Computed values

* ZrHfGeSiO8 [I-4]: AM05 (remark: doubtful: it includes the strain energy of another functional's geometry) energy relative to the composition-weighted average of Zr2GeSiO8 and Hf2GeSiO8 in their I-4 forms 0.128 meV per atom